Simulation summary

According to DFT-PBEsol, monoclinic PdP2 (palladium phosphide) (#15) has a shortest distance from Pd to its first shell of neighbours of 2.328 Å and a longest distance from Pd to its first shell of neighbours of 2.329 Å.

According to rev-vdW-DF2, monoclinic PdSeS (#14) has a shortest distance from Pd to its first shell of neighbours of 2.380 Å and a longest distance from Pd to its first shell of neighbours of 2.466 Å.

According to DFT (LDA), monoclinic CrPdOSe (#6) has a shortest distance from Pd to its first shell of neighbours of 2.039 Å and a longest distance from Pd to its first shell of neighbours of 2.039 Å.

According to DFT-PBE, PdCrO2 (C2/m) has a shortest distance from Pd to its first shell of neighbours of 2.028 Å and a longest distance from Pd to its first shell of neighbours of 2.028 Å.

At the DFT-PBEsol level, orthorhombic Cu-Pd-Ni-Sn compound Cu4PdNiSn2 (#25) (biaxially strained by -3% in the (001) plane) (remark: doubtful) shows a shortest distance from Pd to its first shell of neighbours of 2.624 Å.

According to DFT-r2SCAN, monoclinic Ir4Pd4GeSi7 (#6) has a shortest distance from Pd to its first shell of neighbours of 2.410 Å and a longest distance from Pd to its first shell of neighbours of 3.037 Å.

At the DFT-PBEsol level, monoclinic PtPdSe2S2 (#14) shows a shortest distance from Pd to its first shell of neighbours of 2.329 Å and a longest distance from Pd to its first shell of neighbours of 2.426 Å.

According to DFT-PBEsol, PtPd2NiSi4 (Pm) has a shortest distance from Pd to its first shell of neighbours of 2.404 Å and a longest distance from Pd to its first shell of neighbours of 2.844 Å.

At the DFT-PBEsol level, monoclinic Pt5Pd3Si8 (platinum palladium silicide) (#6) shows a shortest distance from Pd to its first shell of neighbours of 2.422 Å and a longest distance from Pd to its first shell of neighbours of 2.897 Å.

At the DFT-PBE level, Fe2CoPdNi4 (C2/m) shows a shortest distance from Pd to its first shell of neighbours of 2.534 Å and a longest distance from Pd to its first shell of neighbours of 2.566 Å.

According to DFT-PBE, RuPdGe2 (P21) has a shortest distance from Pd to its first shell of neighbours of 2.540 Å and a longest distance from Pd to its first shell of neighbours of 3.081 Å.

According to DFT-PBE, monoclinic KLaPdO3 (potassium lanthanum palladium oxide) (#12) has a shortest distance from Pd to its first shell of neighbours of 2.019 Å and a longest distance from Pd to its first shell of neighbours of 2.088 Å.

According to DFT-r2SCAN, monoclinic CoPdNi2Si8 (cobalt palladium nickel silicide) (#8) has a shortest distance from Pd to its first shell of neighbours of 2.434 Å and a longest distance from Pd to its first shell of neighbours of 2.485 Å.

At the DFT-PBEsol level, monoclinic Fe-Co-Pd-Ni compound Fe2CoPd2Ni3 (#12) shows a shortest distance from Pd to its first shell of neighbours of 2.536 Å and a longest distance from Pd to its first shell of neighbours of 2.570 Å.

According to DFT-PBEsol, monoclinic Pd2Ni2SiGe3 (#6) has a shortest distance from Pd to its first shell of neighbours of 2.374 Å and a longest distance from Pd to its first shell of neighbours of 2.884 Å.

At the DFT-r2SCAN level, monoclinic Pt3PdGe4 (platinum palladium germanide) (#6) shows a shortest distance from Pd to its first shell of neighbours of 2.487 Å and a longest distance from Pd to its first shell of neighbours of 3.003 Å.